PBE gives Ta4AlGe (space group F222) a ΔEf of -0.24 eV atom⁻¹.